{"compound": "ordered SnS1.5Se0.5", "space_group": "P3m1, No. 156", "method": "PBE+D3(BJ)", "cell volume per atom [Å³ per atom]": 23.4}